First-principles data

* orthorhombic Sr₃Zn₂O₅ (Immm): r2SCAN mean electron effective mass 0.37 m_e
* tetragonal BeZnCd₂Se₄ (P4̄2m): MN15-L mean electron effective mass 0.16 m_e
* tetragonal KBe₄As₃ (P4/mmm): r2SCAN mean electron effective mass 0.40 m_e
* InGa2Al2N5 (R3m): r2SCAN mean electron effective mass 0.21 m_e